Computed values

Crystal, Symmetry, Method, Remark, Energy of mixing from CuGa2Te4 and CuIn2Te4 in the P-42m structure [meV/atom]
CuInGaTe4, P222, mBEEF, doubtful: it includes the strain energy of another functional's geometry, 4.352